Computed values

We ran rev-vdW-DF2 on an ordered monolayer of the thiol C11H22S (R-SH → RS* + ½ H2, R = undec-10-enyl) on bare Ir(111) surface (4.49 molecules per nm², 2 per cell) (remark: this kind of calculation missed its lab check; such changes were mostly too negative) and found that its change in work function on coating is -1.80 eV.
When an ordered monolayer of the phosphonic acid C12H24F3O3P (R-PO(OH)2 → RPO3H* + H*, R = 12,12,12-trifluorododecyl, H* on a surface anion) on bare anatase TiO2(101) (2.58 molecules per nm², 1 per cell) is calculated with optB88-vdW on rev-vdW-DF2 geometries (remark: this kind of calculation missed its lab check; such changes were mostly too negative), the change in work function on coating (the step in the vacuum level, with no band bending) is -1.13 eV.
We ran rev-vdW-DF2 on an ordered monolayer of the phosphonic acid C6H2F5O3P (R-PO(OH)2 → RPO3H* + ½ H2, R = pentafluorophenyl) on bare RuAl(110) (3.99 molecules per nm², 2 per cell) (remark: this kind of calculation missed its lab check; r2SCAN+rVV10's magnetism here may be an artefact; such changes were mostly too negative) and found that its change in work function on coating is -0.42 eV.
When an ordered monolayer of the phosphonic acid C7H9O3P (R-PO(OH)2 → RPO3H* + ½ H2, R = benzyl) on bare Ag(111) surface (3.97 molecules per nm², 2 per cell) is calculated with optB88-vdW on rev-vdW-DF2 geometries (remark: this kind of calculation missed its lab check; such changes were mostly too negative; noisy by about 0.05 eV), the change in work function on coating is -0.46 eV.